Task: estimate the r2SCAN meta-GGA result for strontium magnesium silver arsenide (Sr2Mg3AgAs4) in P3m1.
Answer: shear modulus of elasticity 32 GPa and elastic modulus 80 GPa

Task: estimate the r2SCAN+U result for zinc nickel iron oxide (Zn6Ni23FeO30) in Cm.
Answer: highest magnetic moment on any atom 3.44 Bohr magnetons, saturation magnetisation μ_0M_s 0.04 T and E(lowest non-FM order) − E(FM) -79 meV per magnetic atom